When Ir_Si in 4H-carborundum (4H polytype, charge -2, spin 3/2, on the hexagonal site of Si, about C3v symmetry, nucleus: C with 3 Si at 1.82 to 1.83 Å and 1 Ir at 2.06 Å, 2.06 Å from the atom with the most spin, mean of 3 alike) is calculated with HSE06 hybrid DFT, the smallest-magnitude principal value of the ¹³C hyperfine tensor is -3.48 MHz, the middle principal component of the carbon-13 HFC tensor (ordered by magnitude) is -3.62 MHz, the principal ¹³C hyperfine coupling constant of largest magnitude is 5.23 MHz and the core-polarization contribution to the ¹³C isotropic hyperfine coupling constant is -4.75 MHz.

We ran HSE06 hybrid DFT on Au_C in cubic diamond (carbon) (charge 0, spin 3/2, about Td symmetry, nucleus: C with 4 C at 1.52 to 1.54 Å, 5.07 Å from the atom with the most spin, mean of 12 alike) and found that its smallest-magnitude principal value of the ¹³C hyperfine tensor is 1.54 MHz, its middle principal component of the carbon-13 HFC tensor (ordered by magnitude) is 1.64 MHz, its principal ¹³C hyperfine coupling constant of largest magnitude is 2.89 MHz and its core-polarization contribution to the ¹³C isotropic hyperfine coupling constant is -0.31 MHz.